Computed values

crystal & space group & case & functional & remark & result \\
\hline
Ga$_{2}$InSc$_{2}$Y$_{2}$N$_{7}$ & Imm2, no. 44 & - & PET-OMat-S (machine-learned potential) & - & ΔH$_{f}$ -0.97 eV per atom \\
NbHfS$_{4}$ & P$\bar{3}$m1, no. 164 & vanadium substitutional on niobium, 1 out of 4 & HSE03 & doubtful & total spin magnetic moment of the cell 2 μ_B \\
inverse Heusler NiFe$_{2}$Si(110) & - & thickness t = 7.9 Å & PBEsol & - & average nearest-neighbor distance 2.372 Å; extent of the slab's atomic coordinates along the surface normal 6.010 Å; minimum interatomic distance 2.338 Å \\
PtSn$_{3}$Se$_{8}$ & C2/m, no. 12 & sheet, layer number N = 1 & LAK & - & calculated energy gap 1.38 eV \\